InZr2S4 [P2/m], (001) surface by r2SCAN -> adsorption energy of whole NH3 in r2SCAN -0.39 eV
ZrTa2N [P4/nmm], (001) surface by r2SCAN -> adsorption energy of whole NH3 in r2SCAN -0.79 eV
Eu2Si(0 0 1) surface [Pnma] by r2SCAN -> adsorption energy of whole NH3 in r2SCAN -0.69 eV
Sc2InTe(10-10) surface [P63/mmc] by r2SCAN -> adsorption energy of whole NH3 in r2SCAN -1.14 eV